First-principles data

| Crystal | Method | Remark | Result |
|---|---|---|---|
| BHCl adsorbed on Rh(211) | optB88-vdW//rev-vdW-DF2 | the same calculation in rev-vdW-DF2 missed its lab check; some starts fell apart, so it may be short-lived | ΔEf (vs. BH3(g), HCl(g), H2(g)) -3.07 eV |
| CH3C(C)C(CH2)CH2 adsorbed on Ru(10-15) | optB88-vdW//rev-vdW-DF2 | the same calculation in rev-vdW-DF2 missed its lab check | formation energy referenced to gas-phase CH4 and H2 3.69 eV |